When the reaction CH2C* + O* → CHC* + OH* on Ru(10-11) is calculated with RPBE//rev-vdW-DF2 (remark: not checked against measurements), the reaction energy (each species adsorbed separately) is 0.39 eV.
We ran ωB97M-V//r2SCAN+rVV10 on the reaction N-H* + Hf(MeCp)2Me(OMe) → N-Hf(MeCp)2Me* + MeOH (Hf(MeCp)2Me(OMe) = methoxo(methyl)bis(methylcyclopentadienyl)hafnium) at a full inhibitor layer of acetylacetone (enol) (bound by Hacac + NH2* → C5H7O2* + NH3; 3.4 per nm²), less one molecule per cell, on a-Si3N4 with an areal density of 4.3 per nm² for NH2 and 4.3 per nm² for NH (surface cell area 1.16 nm²) (remark: not checked against measurements; its edge-sharing tetrahedra may be unusually reactive; one patch of a glass that a learned potential made; the slab has a lower form) and found that its reaction energy (from the separated reactants to the separated products) is 1.40 eV.
We ran rev-vdW-DF2//r2SCAN+rVV10 on the reaction O-HfCl3* + OH → O-HfCl2(OH)* + Cl (ligand's substitution by a radical; following O-H* + HfCl4 → O-HfCl3* + HCl; the grafted Hf is bonded to one O and one OH of the surface) on low-cristobalite SiO2(101) with 4.9 single silanol groups per square nanometre (1.63 nm² supercell) (remark: not checked against measurements) and found that its reaction energy (from the separated reactants to the separated products) is -0.60 eV, its reaction energy (from the separated reactants to the adsorbed products, before desorption) is -1.00 eV and its desorption energy of the gaseous product is 0.40 eV.
When *CH2 + *O → *CH + *OH on W(110) is calculated with optB88-vdW//rev-vdW-DF2 (remark: not checked against measurements), the reaction energy (each species adsorbed separately) is 0.41 eV.
We ran rev-vdW-DF2 on Al(CH3)I* → AlI* + CH3* on Al-terminated γ-TiAl(110) (remark: this method puts whole depositions too far uphill) and found that its reaction energy (each species adsorbed separately) is 0.35 eV.
When the etch step F2(g) → F (on a further Si) + F (on the site's own Si), with the surface's Si-Si (the named bond) parted (the first reaction of F2 near the Si-Si back bond of (*O)(*Si)(*SiH)SiH; O inserted in one of its back bonds) on silicon (100) surface in the 2×1 reconstruction with one hydrogen atom at each end of every dimer (cell area 1.18 nm²) is calculated with rev-vdW-DF2//r2SCAN+rVV10 (remark: not checked against measurements), the reaction energy (from the separated reactants to the product) is -6.03 eV.
We ran RPBE//rev-vdW-DF2 on the reaction CH2CH* → CH2C* + H* on N/Ti-terminated TiN(100) (remark: not checked against measurements) and found that its reaction energy (each species adsorbed separately) is 1.15 eV.
When surface decomposition of CH3CCH3* to CH3CCH2* + H* on the Al termination of Al3Ti(110) is calculated with rev-vdW-DF2 (remark: not checked against measurements), the reaction energy (each species adsorbed separately) is 0.34 eV.
We ran optB88-vdW//rev-vdW-DF2 on CH3N(CH3)CHC(CH2)O(ads) → CH3N(CH2)CHC(CH2)O(ads) + H(ads) on the Cu(111) surface (remark: not checked against measurements) and found that its reaction energy (each species adsorbed separately) is 0.51 eV.
We ran optB88-vdW//rev-vdW-DF2 on *N2H4 + *I → *NH2NH + *HI on Mo(110) (remark: not checked against measurements) and found that its reaction energy (each species adsorbed separately) is 1.19 eV.
We ran RPBE//rev-vdW-DF2 on scission of surface-bound CH3C(O)2CHC(CH3)O into surface-bound CH3C(CH)O and CH3C(O)O on Ir(111) (remark: not checked against measurements) and found that its reaction energy (each species adsorbed separately) is -1.56 eV.
When the reaction Si-H* + Si2H6 → Si-SiH2(SiH3)* + H2 on hydrogen-passivated Si0.5Ge0.5(100)-(2×1) surface with a single H on every dimer atom (surface cell area 1.22 nm²) is calculated with rev-vdW-DF2//r2SCAN+rVV10 (remark: not checked against measurements; one random arrangement of the alloy; other bonds change too), the reaction energy (from the separated reactants to the adsorbed products) is -0.39 eV, the reaction energy (from the separated reactants to the separated products) is -0.37 eV and the desorption energy of the gaseous product is 0.03 eV.